Calculated properties

Si₃Ge₂C₇ (Cm)
functional: PBEsol
remark: doubtful: the cell and its end members may not have kept one structure
energy of mixing from Si5C7 and Ge5C7 in the Cm structure: 17.12 meV/atom